Q: What does LDA give for MnFeNi2 (Pmmm)?
A: The density of states within about 0.4 eV of the Fermi level is 1.034 states/eV per atom and the largest spin moment on one atom is 2.720 μB.

Task: estimate the PBE+U result for NbVO4 (Pmn21) (+2.25% uniaxial strain along [010]).
Answer: density of states within about 0.4 eV of the Fermi level 0.218 states/eV per atom, spin polarisation near the Fermi level 56.73 % and largest spin moment on one atom 1.806 μB